First-principles data

formula, symmetry, system, functional, remark, result
W5Mo, C2/m, +2.4% biaxial strain in the (100) plane, DFT (PBEsol), -, "near-Fermi-level density of states (DOS, window half-width ≈ 0.2 eV) 0.502 states/eV per atom; E_strain 30.93 meV/atom; half-trace of the in-plane stress tensor (compression negative) 13.14 GPa"
cubic PtS, F-43m, -, GFN1-xTB (tight binding), -, "near-Fermi-level density of states (DOS, window half-width ≈ 0.2 eV) 1.069 states/eV per atom; Fermi velocity averaged over the Fermi surface 4.840 10⁵ m/s; E − E(P42/mmc) 633.4 meV/atom"
SrPtPb6, P4/mmm, -, OFR2, -, "near-Fermi-level density of states (DOS, window half-width ≈ 0.2 eV) 0.488 states/eV per atom"
monoclinic VFe2Pt2, C2/m, -, DFT (PBEsol), doubtful, "near-Fermi-level density of states (DOS, window half-width ≈ 0.2 eV) 1.020 states/eV per atom; degree of spin polarisation around E_F -28.61 %; largest single-site spin moment (m_max) 2.525 μB"
monoclinic CuGaTe2, Pm, (001) plane strained biaxially by -1.6%, rMS-RPBEl, -, "near-Fermi-level density of states (DOS, window half-width ≈ 0.2 eV) 0.050 states/eV per atom"
trigonal HfZr2C2, P3m1, -, BLYP, -, "near-Fermi-level density of states (DOS, window half-width ≈ 0.2 eV) 0.266 states/eV per atom"
rhombohedral Ga3Al2N4P, R3m, 6 GPa, DFT (r2SCAN), -, "near-Fermi-level density of states (DOS, window half-width ≈ 0.2 eV) 0.063 states/eV per atom"
orthorhombic La2Pt3Pd4, Fmmm, -, DFT (r2SCAN), -, "near-Fermi-level density of states (DOS, window half-width ≈ 0.2 eV) 0.412 states/eV per atom"
rhombohedral La2FeHgO6, R-3, at the lattice parameters of La2FeZnO6, DFT (PBEsol), -, "near-Fermi-level density of states (DOS, window half-width ≈ 0.2 eV) 0.547 states/eV per atom; degree of spin polarisation around E_F -100 %; largest single-site spin moment (m_max) 1.659 μB"
monoclinic Sn2Si4GeC, Pm, 6 GPa, DFT (PBEsol), -, "near-Fermi-level density of states (DOS, window half-width ≈ 0.2 eV) 0.140 states/eV per atom"
tetragonal Mo2Al3, I4/mmm, 1.5 GPa, hybrid DFT (HSE06), -, "near-Fermi-level density of states (DOS, window half-width ≈ 0.2 eV) 0.307 states/eV per atom"
trigonal NbSn2S5Se, P3m1, "-2.25% [11-20] uniaxial strain, lateral dimensions fixed", DFT-LDA, -, "near-Fermi-level density of states (DOS, window half-width ≈ 0.2 eV) 0.267 states/eV per atom"
trigonal Pd3CuIn2, P3m1, -, LDA (VWN), doubtful, "near-Fermi-level density of states (DOS, window half-width ≈ 0.2 eV) 0.417 states/eV per atom"
HgSnZn2Te4, C2/m, -, DFT (PBEsol), -, "near-Fermi-level density of states (DOS, window half-width ≈ 0.2 eV) 0.241 states/eV per atom"
Nb3Ru4Cu, I4/mmm, -, DFT (PBEsol), -, "near-Fermi-level density of states (DOS, window half-width ≈ 0.2 eV) 0.349 states/eV per atom; shear modulus (VRH average) 100.2 GPa; polycrystalline Young's modulus (Hill) 265.4 GPa; elastic tensor component C11 407.0 GPa; elastic tensor component C12 164.0 GPa; elastic tensor component C13 188.6 GPa"
Sc4C2SbAs, P-6m2, -, DFT-LDA, -, "near-Fermi-level density of states (DOS, window half-width ≈ 0.2 eV) 0.316 states/eV per atom"
tetragonal ScAu6Bi, P4/mmm, at the lattice parameters of ScPd6Bi, AM05, -, "near-Fermi-level density of states (DOS, window half-width ≈ 0.2 eV) 0.514 states/eV per atom"
orthorhombic VAsSiO, Pmma, -, DFT (r2SCAN), -, "near-Fermi-level density of states (DOS, window half-width ≈ 0.2 eV) 0.326 states/eV per atom; degree of spin polarisation around E_F 36.23 %; largest single-site spin moment (m_max) 1.985 μB"
monoclinic SrZnIn, C2/m, -, SOGGA, -, "near-Fermi-level density of states (DOS, window half-width ≈ 0.2 eV) 0.521 states/eV per atom"
MnNi2Al4, R-3m, -, hybrid DFT (HSE06), -, "near-Fermi-level density of states (DOS, window half-width ≈ 0.2 eV) 0.222 states/eV per atom; degree of spin polarisation around E_F 37.21 %; largest single-site spin moment (m_max) 3.694 μB"
trigonal Ag4In3Sn3, P3m1, -, BEEF-vdW, -, "near-Fermi-level density of states (DOS, window half-width ≈ 0.2 eV) 0.353 states/eV per atom"
cubic Zn3GeO, Pm-3m, -, DFT (PBEsol), -, "near-Fermi-level density of states (DOS, window half-width ≈ 0.2 eV) 0.320 states/eV per atom; elastic tensor component C11 109.6 GPa; elastic tensor component C12 92.60 GPa; elastic tensor component C44 -14.67 GPa"
LuPt5As, P4/mmm, -, hybrid DFT (HSE06), -, "near-Fermi-level density of states (DOS, window half-width ≈ 0.2 eV) 0.145 states/eV per atom"
tetragonal VCoGe, I4mm, -, DFT (r2SCAN), -, "near-Fermi-level density of states (DOS, window half-width ≈ 0.2 eV) 0.722 states/eV per atom; Fermi velocity averaged over the Fermi surface 1.767 10⁵ m/s; shear modulus (VRH average) 77.17 GPa; polycrystalline Young's modulus (Hill) 205.8 GPa; elastic tensor component C11 310.2 GPa; elastic tensor component C12 134.8 GPa"